According to r2SCAN, the (001) surface of Th2Hg3Sn3 (Pmmm) has a surface energy σ of 0.9 J/m^2.
At the r2SCAN level, Ca7Sb3O2 (Cmmm) shows a principal plasma energy ratio ħω_p,mid/ħω_p,max of 0.92, a solar absorptivity of a planar surface of 71 %, a negative of the ratio of the real to the imaginary part of the permittivity at 1550 nm of 0.36, a 1550 nm reflectivity of 51 % and an absolute reflectance anisotropy between polarizations at 1550 nm of 23 points.
At the r2SCAN level, the (01-12) facet of Ca-Tm-Rh compound Ca3TmRh8 (R3m) shows a surface energy σ of 1.6 J/m^2.
According to r2SCAN, Y3Se2S2 (C2/m) has a r2SCAN square-wire resistivity ρ (w = 8 nm, T = 300 K, any SOC correction included) of 59.9 μΩ·cm, an electron Drude lifetime τD at T = 300 K from r2SCAN, with spin–orbit correction if any of 10.9 fs, a Ziman resistivity ρe-ph at T = 77 K (r²SCAN plus SOC correction, if any) of 7.30 μΩ·cm, an unscreened free-carrier plasma energy (r2SCAN meta-GGA, any SOC correction included) of 3.12 eV, a d ln ρe-ph/dT at T = 300 K (r2SCAN, SOC-corrected where applicable) of 0.363 % per K and an electrical resistivity anisotropy ratio (max/min) of 1.49.
According to r2SCAN, HfTa3C2 (P-3m1) has a majority-minus-minority spin polarisation of the current of 0.00 %, a lowest plasma frequency ωp along any direction of 2.83 eV, a plasma frequency maximized over polarization directions of 3.38 eV, a ρλ product of 22.3 10⁻¹⁶ Ω m², a ρ0λ along the optimal transport axis of 17.9 10⁻¹⁶ Ω m² and a highest ρλ among the transport axes of 25.4 10⁻¹⁶ Ω m².
According to r2SCAN, the scandium iron silicide ScFe2Si2 (Pbcm) has a bulk modulus B of 147 GPa.
At the isotropic Eliashberg theory in r²SCAN level, the yttrium nitride Y4N3 (R-3m) shows a superconducting critical temperature Tc from the isotropic Eliashberg equations of 0.0 K.
At the r2SCAN level, the Lu-Co-Be compound LuCo3Be2 (P6/mmm) shows a calculated bandgap energy of 0.0 eV.
According to r²SCAN+U, Li4CoMn3(PO4)4 (Pm) has a bulk modulus B of 94 GPa.
At the r²SCAN+rVV10 level, the Na-Au compound Na8Au3 (R-3m) shows a calculated density of 5.12 g/cc, an energy relative to competing phases of 53 meV atom⁻¹, a cohesive energy of 2.00 eV atom⁻¹ and a density of states at the Fermi energy of 0.30 per eV per atom.
At the r²SCAN+rVV10 level, the cesium silver phosphide Cs3Ag3P2 (R-3m) shows a bulk modulus B of 26 GPa.
According to AMSET without the carriers' screening of phonons (r²SCAN's bands fitted to HSE06's, with spin-orbit coupling), the bismuth indium telluride BiInTe (Pnma) has an AMSET-calculated hole mobility μh at 300 K of 115 cm²/Vs, an AMSET power factor S²σ at optimal hole doping at 300 K of 9.7 μW/(cm K²), a S (AMSET, p = 10¹⁹ cm⁻³, T = 300 K) of 258 μV/K, a dimensionless figure of merit at 300 K, optimized over hole concentration, for an assumed phonon thermal conductivity of 0.25, a hole drift mobility along the second-best axis at T = 300 K from AMSET of 133 cm²/Vs and a hole POP scattering rate at 300 K (undoped crystal) of 29.8 per ps.